Calculated properties

According to G0W0@ωB97X-D3(BJ)//ωB97X-D3(BJ), gaseous Pt(CO)2(thf) (name: dicarbonyl(tetrahydrofuran)platinum) (remark: not checked against measurements) has a binding energy of occupied level 13 (counted from the highest, with levels of like energy grouped) of 15.6 eV, a binding energy of occupied level 14 (counted from the highest, with levels of like energy grouped) of 16.1 eV, a binding energy of occupied level 15 (counted from the highest, with levels of like energy grouped) of 16.6 eV, a binding energy of occupied level 16 (counted from the highest, with levels of like energy grouped) of 17.1 eV, a binding energy of occupied level 17 (counted from the highest, with levels of like energy grouped) of 17.6 eV and a binding energy of occupied level 18 (counted from the highest, with levels of like energy grouped) of 18.6 eV.